Calculated properties

We ran rev-vdW-DF2 on one S atom filling a single Mo vacancy 1.1 Å beneath the Si-terminated (112) facet of tetragonal-phase MoSi2 (off-site relaxation of S) (remark: this method missed its lab check on pure metals; metastable, as the impurity lies lower away from the site) and found that its E_sub (S from H2S(g) − H2(g), Mo to Mo(s)) is 1.95 eV and its E_seg (vs. equivalent site 5.0 Å deep, negative when this site is preferred) is -2.50 eV.
When N in place of one Si atom in the top plane of the Si/Ti-terminated C54-TiSi2(131) surface (lattice parameters a < b < c, N moves off the lattice site on relaxation) is calculated with BEEF-vdW on rescaled rev-vdW-DF2 geometries (remark: the same calculation in rev-vdW-DF2 missed its lab check on pure metals; metastable, as a structure with a displaced host atom lies lower), the substitution energy of N for Si (N referenced to gas-phase NH3 minus 3/2 H2, Si to solid Si) is 0.77 eV and the E_seg (vs. equivalent site 4.6 Å deep, negative when this site is preferred) is -2.05 eV.
When Ru-doped Mo(110) (one substitutional dopant, site 4.4 Å below the surface) is calculated with BEEF-vdW on rescaled rev-vdW-DF2 geometries (remark: the same calculation in rev-vdW-DF2 missed its lab check on pure metals), the substitution energy of Ru for Mo relative to bulk Ru and bulk Mo is 0.58 eV.
When Al substituting for one Rh atom 2.2 Å beneath the stepped Rh(211) surface is calculated with RPBE on rescaled rev-vdW-DF2 geometries (remark: the same calculation in rev-vdW-DF2 missed its lab check on pure metals), the substitution energy of Al for Rh relative to bulk Al and bulk Rh is -2.13 eV and the E_seg (vs. equivalent site 4.5 Å deep, negative when this site is preferred) is -0.45 eV.